{"formula": "ZnO (wurtzite), Y content 8.33% of cation sites, compensating cation vacancies 4.17% of cation sites", "case": "no applied stress, one SQS realization with cell contents Zn₄₂Y₄O₄₈", "xc": "r2SCAN", "remark": "not checked against measurements", "clamped static relative permittivity perpendicular to the c axis": 10.65, "ε_33^S (static)": 12.51}